DFT results

When Ag2ZnBe3Al2Te8 (P1) is calculated with r2SCAN+rVV10, the shear modulus is 25 GPa and the Young's modulus is 66 GPa.
When LaInTi2Sb2O12 (#13) is calculated with G₀W₀@r2SCAN, before the exciton, the calculated band gap by G0W0, before the exciton is 4.97 eV.
When MnNi2 (Immm) is calculated with r²SCAN, the density is 8.38 g/cm³, the energy above competing phases is 105 meV/atom, the cohesive energy is 4.31 eV/atom and the states at Fermi level is 0.90 per eV per atom.
When Sc23TaTe12S24 (#25) is calculated with HSEsol (remark: the magnetic order is undecided), the net moment is 0.03 μB per atom.
We ran r²SCAN on Zr2CN (#129) and found that its shear modulus is 182 GPa and its Young's modulus is 437 GPa.
When Rb3Ca2TaO6 (C2/m) is calculated with r²SCAN, the density is 5.31 g/cm³, the energy above competing phases is 35 meV/atom and the cohesive energy is 5.25 eV/atom.
We ran an estimate of Ce³⁺'s light (r2SCAN+U ΔSCF and a learned potential's force constants, scaled to measurement) on NaLi2Gd2AlSi2O8F4 (Ibca) and found that its estimated energy of Ce³⁺'s 5d-4f emission is 2.46 eV.
When the (101) surface of Cr5B3 (I4/mcm) (no spin) is calculated with r²SCAN, the surface energy is 3.80 J/m².
When NdSmAl2O6 (#155) is calculated with r²SCAN, the volume is 10.5 Å³ per atom.
We ran r²SCAN on Ta2WCo3Ga2As (#21) and found that its density is 11.56 g/cm³, its energy above competing phases is 74 meV/atom and its cohesive energy is 5.47 eV/atom.
When Mg3HfTi5O3N6 (#12) is calculated with r²SCAN, the density is 5.88 g/cm³, the energy above competing phases is 35 meV/atom, the cohesive energy is 6.26 eV/atom and the states at Fermi level is 0.23 per eV per atom.
When LaAuI2 (#12) is calculated with r2SCAN+rVV10, the shear modulus is 11 GPa and the Young's modulus is 28 GPa.
When a Hf9AlSi4(001) slab (#69) (another cut) is calculated with r²SCAN, the surface energy is 1.91 J/m².
When Ca5Cu2Ga2As4S2 (#160) is calculated with r2SCAN+rVV10, the energy of the cheapest swap of two unlike atoms is 1.28 eV.
When a Ta5Cr2C5(001) slab (#139) (slab: large) is calculated with r²SCAN, the adsorption energy of H by r2SCAN is -0.14 eV.
When Cs18Br19 (P2/m) is calculated with r2SCAN+rVV10, the elongation of the equilibrium shape is 1.02, the flatness of the equilibrium shape is 1.11, the share of the equilibrium shape on its main form of face is 45 %, the mean surface energy of the equilibrium shape is 0.25 J/m², the formation energy of a 5 nm particle is -1.916 eV per atom and the sphericity of the equilibrium shape is 0.84.